DFT results

formula, space group, system, functional, remark, result
HoMnPS, Pmn21, -, r2SCAN+rVV10, -, mass per unit volume 5.42 g/cm^3; signed distance to the hull of all other phases (positive above) 68 meV per atom
titanium tungsten boride TiWB2, "I4_1md, tetragonal", -, r2SCAN, -, mean atomic volume 10.2 Å3/atom
scandium magnesium platinum phosphide Sc3MgPtP5, "R3m, rhombohedral", -, r2SCAN+rVV10, -, mean atomic volume 18.3 Å3/atom
nickel rhodium antimonide NiRh2Sb3, "P-6m2, hexagonal", -, r2SCAN+rVV10, -, formation enthalpy -0.44 eV atom⁻¹
zirconium niobium fluoride ZrNbF6, "Fm-3m, cubic", -, r2SCAN, -, bulk modulus B_0 79 GPa
magnesium tungsten oxide Mg3WO6, "R-3, rhombohedral", no spin, r2SCAN, -, shear modulus of elasticity 74 GPa; tensile modulus 191 GPa
lanthanum yttrium titanium nitride La4YTi4N10, "C2/m, monoclinic", -, the RPA on formation and cohesion (on r2SCAN's orbitals), from hcp Ti, formation energy E_f at the RPA level -1.19 eV atom⁻¹
(KrF2)(ClF5), "P2_12_12_1, orthorhombic", -, diffusion Monte Carlo on cohesion (with LDA's fixed nodes), -, E_coh (DMC) 1.01 eV atom⁻¹
Sc9B, R-3m, -, r2SCAN, the magnetic order is undecided, magnetic moment 0.00 Bohr magnetons per atom
Sc2WCoOs4B2, "P4/mbm, tetragonal", -, r2SCAN, -, mean atomic volume 13.2 Å3/atom
Ti6NH, P-31c, -, r2SCAN, -, mean atomic volume 13.5 Å3/atom
FeGeS2, Pbcm, -, r2SCAN+rVV10, -, mass per unit volume 4.39 g/cm^3; signed distance to the hull of all other phases (positive above) 301 meV per atom; atomization energy per atom 3.92 eV atom⁻¹; density of states at the Fermi level 0.52 per eV per atom
lanthanum manganese aluminum nitride LaMn3AlN4, "P2_1/c, monoclinic", -, r2SCAN, -, magnetic moment 0.00 Bohr magnetons per atom
YNb3C3, P1, -, PBEsol, -, formation enthalpy -0.60 eV atom⁻¹
PO (phosphorus monoxide), "P-1, triclinic", -, r2SCAN+rVV10, -, mean atomic volume 15.2 Å3/atom
nickel titanium sulfide Ni2TiS4, "C2/m, monoclinic", -, r2SCAN, -, maximum magnetic moment on an individual atom 1.19 μB; volume magnetization μ_0M 0.00 T; magnitude of the spin polarization at the Fermi level 0.00 %; ferromagnetic stabilization energy relative to the lowest competing magnetic order -91 meV per magnetic atom